| formula | system | functional | remark | result |
|---|---|---|---|---|
| CH₃CH(CH₃)NH adsorbed on CoSi₂(110) exposing both Co and Si atoms | - | rev-vdW-DF2 | - | shortest N-Si distance (adsorbate N, surface Si) 1.93 angstrom; C–C bond length in the adsorbate 1.52 angstrom; intramolecular C–N bond length of the adsorbed species 1.50 angstrom |
| unpassivated germanium (100) in the p(2×2) tilted-dimer structure | Mo atom (in MoO2; bonded to 2 O, and to 2 Ge of the surface) of the adsorbed product of the step MoO2Cl* → MoO2* + Cl* (earlier: MoO2Cl2 dissociates at its bond to Cl), surface coverage 0.78 nm⁻² | PBEsol ΔSCF on r²SCAN+rVV10 geometries | not checked against measurements; the product may have lower forms; less sure, as electrons probably drifted into a level that the hole pulls down; less sure for a transition metal in a compound | Mo 3d5/2 binding energy minus that of Mo coordinated by 2 O and 2 Cl in gas-phase MoO₂Cl₂ -5.74 eV |
| 4-atom ruthenium cluster adsorbed on the α-cristobalite SiO₂(101) surface bearing 2.4 trimethylsiloxy and 2.4 OH groups per nm² | lowest total energy among the structures sampled, no cluster-surface reaction | PBEsol | the same calculation in r2SCAN+rVV10 missed its lab check; may include a change of the surface itself; an atom lies within the surface; rests on an intact structure that is metastable against reacting with the surface; the flat form isn't level | binding energy per atom relative to isolated adatoms (positive = bound) 2.33 eV; energy to remove one atom from the cluster as an isolated adatom 3.95 eV; ΔE of fission into supported clusters of size 2 and 2 5.35 eV |
| Au self-diffusion along the Σ5 (210)[001] symmetric tilt grain boundary in fcc Au | - | r2SCAN | this method missed its lab check; may depend on the cell's width | Au self-interstitial migration energy along [001] 0.27 eV; Au self-interstitial migration energy along [12̄0] 0.22 eV |